Within EAM (force field), Ni₇Cu₂ [P3̄1m] is found to have a bulk modulus of 178 GPa.
A neutral oxygen interstitial (Oᵢ) in LaZnAl [Pnma] (24-atom host supercell) was studied in DFT-PBEsol, where its density of states within about 0.4 eV of the Fermi level equals 0.537 states/eV per atom.
A neutral Cs vacancy in CsMgInAs2 [C2/m] (30-atom cell) was studied in DFT-HSE06, where its calculated widest gap near the Fermi level equals 1.373 eV and its calculated gap between filled and empty levels equals 0.000 eV.
Neutral antisite indium on the tellurium sublattice (InTe) in In₂TeS [Pmn2₁] (32-atom host supercell) was studied in DFT-r2SCAN, where its calculated widest gap near the Fermi level equals 0.205 eV and its calculated gap between filled and empty levels equals 0.000 eV.
The (110) surface plane of Fe₅WSi₄ [P4/mmm] (7.7 Å thick) was studied in DFT-HSE06 (remark: doubtful: it includes the strain energy of another functional's geometry), where its surface energy equals 2.75 J/m2.
The (101̄0) surface plane of Ti₂TaZn₆ [P6/mmm] (6.3 Å thick) was studied in DFT-r2SCAN, where its mean distance to the nearest neighbour equals 2.584 Å, its distance between the film's outermost nuclei equals 4.434 Å and its shortest distance between two atoms equals 2.478 Å.
Sn₂SSe₃ [P2/m] was studied in DFT-HSE06, where its calculated smallest direct gap equals 1.604 eV.
CaMn₂NP [Cmcm] was studied in DFT-PBEsol, where its net moment equals 0.38 μB/atom.